Relaxed structures from a DFT study of these cases:
- an O vacancy with added N near the interface of amorphous La2O3 on amorphous HfO2
- an O vacancy near the interface of amorphous La2O3 on amorphous HfO2

They can include metastable forms and reference structures, such as a clean host or a free molecule. Learned potentials proposed many of the starting structures, and made any amorphous part.

A periodic cell (Hf40La36NO133, charge -1), relaxed in HSE06:
210
Lattice="11 0 0 0 11 0 0 0 24.8596" pbc="T T T"
La 1.961 9.179 0.1
La 1.192 4.693 0.292
O 4.436 6.154 0.311
Hf 9.656 7.119 0.348
O 8.287 2.178 0.361
O 0.569 7.394 0.872
La 7.589 10.531 0.895
O 0.718 10.851 0.877
La 4.399 1.933 1.099
O 0.324 3.023 1.493
La 7.588 4.342 1.493
O 8.841 8.514 1.457
O 5.903 8.576 1.576
O 9.5 5.621 1.713
O 2.877 8.585 2.051
O 6.028 0.582 2.259
O 3.836 3.751 2.404
La 4.054 5.96 2.862
La 0.786 0.765 2.986
O 6.392 5.713 3.055
O 3.271 0.809 3.152
La 4.572 9.758 3.217
La 0.812 7.933 3.322
La 7.714 7.684 3.433
O 9.533 0.175 3.467
O 8.16 3.457 3.554
La 10.634 4.243 3.671
O 1.586 5.83 3.662
La 7.575 1.224 4.018
O 1.005 2.563 4.531
La 3.488 2.745 4.545
O 9.758 7.831 4.475
O 6.606 9.372 4.498
O 1.121 9.98 4.476
O 4.276 4.922 5.046
O 3.913 8.143 4.96
O 5.78 2.232 5.252
La 6.586 4.497 5.308
La 9.891 10.058 5.678
O 7.332 6.648 5.824
O 10.088 4.362 5.855
O 8.429 0.834 6.188
La 2.676 10.505 6.218
La 2.648 6.401 6.363
La 5.69 8.251 6.522
La 9.617 6.534 6.646
O 0.692 7.568 6.565
O 2.84 1.937 6.763
La 0.512 2.659 6.921
O 5.104 10.472 7.097
O 0.592 10.874 7.152
La 6.566 1.234 7.432
O 9.18 8.771 7.649
O 1.719 4.535 7.657
O 6.466 3.596 7.781
O 3.064 8.789 7.775
O 4.326 5.864 7.903
La 3.932 3.506 8.283
La 0.68 8.882 8.512
O 9.599 5.832 8.941
O 5.902 8.13 9.093
O 0.3 2.449 9.33
La 4.379 10.031 9.371
O 7.386 0.122 9.514
O 4.549 1.406 9.471
La 7.624 4.747 9.503
La 8.059 8.917 9.671
La 0.672 5.005 9.893
La 4.069 6.661 9.998
O 1.77 7.107 9.953
O 2.12 10.362 9.988
La 9.639 0.945 10.222
O 2.811 3.895 10.337
O 10.261 9.6 10.356
O 8.433 2.948 10.495
La 2.052 1.497 10.648
O 5.741 4.246 10.952
La 6.206 1.833 11.309
O 3.934 8.592 11.554
La 1.345 8.845 11.734
O 7.994 5.627 11.883
O 0.021 1.425 12.151
O 7.551 9.257 12.222
O 8.368 0.951 12.286
O 3.754 1.624 12.306
O 4.302 5.904 12.331
O 10.807 7.125 12.326
O 0.984 4.707 12.365
La 3.128 3.881 12.779
Hf 6.27 5.058 12.761
La 9.315 3.257 12.872
La 8.68 7.48 13.104
N 6.995 3.191 13.233
O 1.92 10.666 13.216
Hf 4.225 7.699 13.329
O 5.893 0.607 13.547
O 6.213 7.112 13.647
O 2.223 7.511 13.563
Hf 7.774 10.664 13.575
Hf 0.766 6.166 13.776
Hf 3.741 0.393 13.955
Hf 0.275 0.612 14.016
O 9.754 9.972 14.093
O 4.347 9.463 14.41
O 1.534 2.17 14.481
O 5.153 4.456 14.502
O 9.833 1.868 14.705
O 10.56 4.607 14.661
Hf 6.267 2.375 14.913
O 2.332 4.986 14.85
O 7.931 5.868 14.927
O 4.195 1.984 15.043
O 10.341 7.296 15.006
O 7.634 8.933 15.39
O 4.42 7.091 15.471
O 7.566 0.691 15.55
Hf 6.498 7.082 15.722
Hf 1.055 3.568 15.769
O 2.749 10.884 15.942
Hf 9.741 9.002 16.037
O 7.962 3.216 16.057
Hf 4.061 4.838 16.128
O 10.989 10.953 16.126
Hf 9.482 5.56 16.173
Hf 3.946 9.114 16.402
O 5.164 0.068 16.523
Hf 9.269 1.472 16.657
O 2.788 3.385 16.812
O 5.349 3.074 16.894
O 0.438 5.673 16.878
Hf 6.84 10.245 17.024
O 8.805 7.27 17.103
Hf 3.757 1.537 17.152
O 10.712 2.916 17.168
O 5.907 5.586 17.201
O 2.232 8.376 17.179
O 5.768 8.455 17.184
O 8.825 10.438 17.424
Hf 1.449 10.344 17.545
O 3.345 6.03 17.644
O 10.853 8.975 17.742
Hf 7.069 3.669 17.813
O 8.719 4.914 17.991
O 1.852 1.35 18.07
O 7.864 1.81 18.194
Hf 1.44 6.584 18.298
O 3.496 10.289 18.276
O 1.434 4.531 19.035
Hf 4.837 6.251 18.967
O 6.257 10.29 18.984
O 10.113 1.063 19.079
O 4.611 1.683 19.148
Hf 0.593 2.65 19.131
Hf 8.891 6.536 19.172
O 8.487 8.515 19.277
Hf 9.86 10.022 19.32
O 6.852 6.531 19.623
O 0.929 10.308 19.579
O 10.858 6.951 19.653
O 7.021 3.432 19.834
O 4.452 4.565 19.848
Hf 4.48 10.788 19.933
O 2.726 6.644 20.106
O 4.788 7.934 20.097
Hf 6.685 8.622 20.166
Hf 8.441 1.871 20.317
O 9.948 3.299 20.298
O 1.725 2.624 20.842
Hf 5.268 2.846 20.777
Hf 2.436 4.679 20.839
O 8.51 10.779 20.794
O 3.17 9.649 21.173
O 9.068 5.864 21.293
O 10.349 9.119 21.258
O 5.752 9.965 21.41
O 0.649 5.215 21.523
Hf 1.237 9.944 21.477
O 6.724 1.701 21.623
O 4.13 1.056 21.659
Hf 3.609 7.639 21.849
O 7.567 7.951 21.825
Hf 10.815 7.023 21.935
O 3.743 3.501 22.033
Hf 10.11 4.036 22.261
O 6.125 4.241 22.313
O 9.097 2.201 22.407
O 1.541 8.119 22.431
Hf 7.362 5.945 22.507
Hf 8.59 9.572 22.529
O 2.995 5.839 22.609
O 1.099 0.441 22.688
O 5.383 6.681 22.701
Hf 2.49 2.014 22.811
Hf 4.995 10.707 23.124
O 0.645 3.127 23.368
O 8.402 4.395 23.415
O 9.714 8.084 23.38
Hf 7.269 2.571 23.484
Hf 4.516 4.764 23.626
O 10.609 5.745 23.671
O 4.107 8.816 23.662
O 6.689 9.437 23.844
O 9.079 10.735 23.973
O 3.373 0.583 24.131
O 6.065 0.985 24.188
O 3.077 3.392 24.383
O 7.424 6.623 24.453
La 10.478 1.44 24.572
Hf 5.685 7.74 24.654
O 5.868 3.623 24.778

A periodic cell (Hf40La36O134), relaxed in r2SCAN:
210
Lattice="11 0 0 0 11 0 0 0 24.8596" pbc="T T T"
La 2.01 9.208 0.023
O 8.302 2.152 0.349
La 1.246 4.714 0.302
O 4.456 6.18 0.273
Hf 9.685 7.121 0.285
O 0.638 7.341 0.738
La 7.651 10.574 0.926
O 0.752 10.846 0.886
La 4.417 2.019 1.069
La 7.667 4.318 1.438
O 0.288 3.077 1.508
O 9.012 8.558 1.46
O 5.982 8.566 1.567
O 9.492 5.734 1.785
O 2.917 8.612 2.012
O 5.998 0.662 2.247
O 3.65 3.782 2.389
La 4.049 6.041 2.782
O 6.369 5.669 2.944
La 0.748 0.779 2.989
La 0.673 7.955 3.113
La 4.588 9.816 3.175
La 7.747 7.613 3.312
O 9.486 0.232 3.417
O 3.197 0.762 3.515
O 8.173 3.474 3.549
O 1.574 5.928 3.642
La 10.596 4.316 3.728
La 7.501 1.254 4.069
O 7.004 9.632 4.412
O 1.014 9.877 4.44
O 9.768 7.719 4.477
O 0.848 2.551 4.559
La 3.329 2.917 4.599
O 4.226 8.25 4.869
O 4.238 5.051 5.017
O 5.695 2.312 5.303
La 6.538 4.537 5.257
La 9.717 9.985 5.527
O 7.288 6.683 5.626
O 9.972 4.324 5.966
La 2.614 10.775 6.07
La 2.802 6.832 6.222
O 8.623 1.088 6.295
La 6.129 8.621 6.412
La 9.478 6.506 6.707
O 0.628 7.26 6.841
O 2.526 2.192 6.878
La 10.927 2.295 6.876
O 5.056 10.719 6.982
O 0.412 10.883 6.997
O 8.599 8.75 7.391
O 2.84 9.011 7.507
La 6.62 1.337 7.553
O 6.382 3.721 7.838
O 3.718 5.74 7.978
La 3.946 3.461 8.317
La 0.612 8.944 8.45
O 5.66 8.294 8.753
O 9.48 6.062 9.111
O 10.977 2.261 9.219
La 4.251 10.121 9.236
O 4.606 1.448 9.394
O 7.19 10.987 9.599
La 7.624 4.707 9.678
La 7.805 8.568 9.749
O 1.976 10.411 9.93
La 4.318 6.686 10.031
O 1.774 7.24 9.986
O 2.575 3.884 10.232
La 9.424 0.691 10.315
La 0.54 5.398 10.275
O 10.107 9.38 10.289
La 1.797 1.597 10.549
O 8.228 2.72 10.56
O 6.638 6.545 10.803
O 5.571 3.966 11.171
La 6.122 1.661 11.353
O 3.94 8.622 11.535
La 1.345 8.826 11.711
O 10.975 1.278 12.144
O 3.671 1.481 12.209
O 8.289 5.14 12.222
O 10.891 6.918 12.203
O 7.553 9.2 12.209
O 4.258 5.913 12.335
O 0.986 4.564 12.447
O 8.357 0.901 12.505
La 3.215 3.808 12.71
Hf 6.267 5.104 12.717
La 9.297 3.151 12.931
La 8.697 7.328 12.97
Hf 4.232 7.716 13.316
O 1.866 10.479 13.324
O 6.932 3.114 13.355
O 5.871 0.565 13.629
O 6.233 7.096 13.638
O 2.233 7.465 13.577
Hf 7.698 10.504 13.655
Hf 0.802 6.1 13.835
Hf 3.619 0.419 13.949
Hf 0.245 0.453 13.997
O 9.749 9.912 14.088
O 1.735 1.931 14.346
O 5.159 4.512 14.437
O 4.335 9.494 14.392
O 10.584 4.556 14.685
O 2.302 4.86 14.822
O 10.192 1.977 14.882
O 7.935 5.836 14.937
O 10.334 7.261 14.895
O 4.217 2.034 14.986
Hf 6.265 2.213 15.002
O 7.632 8.933 15.379
O 7.708 0.696 15.542
O 4.437 7.122 15.465
Hf 1.013 3.301 15.583
Hf 6.525 7.056 15.717
Hf 9.762 8.905 16.024
O 2.816 10.894 15.977
O 8.034 3.217 16.068
Hf 4.028 4.761 16.079
O 0.045 10.844 16.117
Hf 9.469 5.438 16.182
Hf 3.996 9.096 16.373
O 5.295 0.2 16.496
Hf 9.347 1.456 16.756
O 2.735 3.293 16.75
O 5.36 3.054 16.864
O 0.359 5.822 16.889
O 8.788 7.219 17.066
Hf 6.886 10.253 17.063
Hf 3.761 1.517 17.163
O 10.761 2.975 17.188
O 5.92 5.558 17.182
O 2.294 8.361 17.158
O 5.802 8.467 17.195
O 8.876 10.386 17.411
Hf 1.484 10.295 17.537
O 3.338 5.971 17.594
O 10.897 8.879 17.743
Hf 7.072 3.67 17.81
O 8.736 4.867 18.029
O 1.866 1.305 18.079
O 7.828 1.766 18.179
Hf 1.44 6.615 18.266
O 3.57 10.282 18.255
O 10.123 1.059 18.932
Hf 4.84 6.247 18.913
O 1.46 4.546 19.015
O 6.307 10.3 19.004
O 4.625 1.684 19.143
Hf 0.652 2.669 19.093
Hf 8.918 6.526 19.151
O 8.505 8.508 19.248
Hf 9.888 10.004 19.29
O 6.873 6.511 19.612
O 0.947 10.307 19.558
O 10.874 6.944 19.681
O 7.056 3.425 19.828
O 4.491 4.558 19.812
Hf 4.517 10.778 19.931
O 4.807 7.944 20.045
O 2.767 6.647 20.083
Hf 6.709 8.593 20.155
Hf 8.463 1.865 20.292
O 10.001 3.249 20.289
O 1.776 2.617 20.823
Hf 5.289 2.838 20.758
Hf 2.467 4.686 20.813
O 8.575 10.803 20.771
O 3.191 9.649 21.148
O 10.37 9.115 21.233
O 9.087 5.824 21.275
O 5.787 9.941 21.416
O 0.683 5.203 21.515
Hf 1.254 9.938 21.457
O 6.745 1.678 21.604
O 4.159 1.051 21.66
Hf 3.645 7.644 21.808
O 7.613 7.943 21.812
Hf 10.843 7.019 21.902
O 3.779 3.509 22.013
Hf 10.139 4.03 22.254
O 6.168 4.231 22.301
O 9.111 2.197 22.401
O 1.57 8.11 22.4
Hf 7.402 5.935 22.49
Hf 8.611 9.588 22.512
O 3.027 5.85 22.587
O 1.134 0.425 22.69
O 5.426 6.686 22.671
Hf 2.515 2.019 22.786
Hf 5.033 10.718 23.121
O 0.681 3.122 23.348
O 9.747 8.104 23.349
O 8.426 4.385 23.443
Hf 7.292 2.563 23.453
Hf 4.547 4.785 23.586
O 4.155 8.827 23.64
O 10.607 5.73 23.65
O 6.742 9.452 23.846
O 9.12 10.729 23.972
O 3.402 0.587 24.145
O 6.092 1.002 24.188
O 3.108 3.402 24.354
O 7.483 6.647 24.442
La 10.511 1.449 24.564
Hf 5.732 7.758 24.626
O 5.874 3.636 24.777
